Compound  Symmetry  Method  Mean atomic volume [Å³ per atom]
HfTi₂SrO₆  P4/mmm  SevenNet-0 (machine-learned potential)  11.8
TiZrMg₂O₆  I4/m  DFT (PBE)  11.6